Simulation summary

Within HSE06 at r2SCAN's lattice, a complex of substitutional yttrium on the aluminum site and a hydrogen interstitial defect (Y(Al)–H(i)) in wurtzite aluminum nitride (space group #186) (q = -1, point group Cs) is found to have a ⟨d(H–Al)⟩ over 2 Al neighbors of the defect H of 1.779 Å.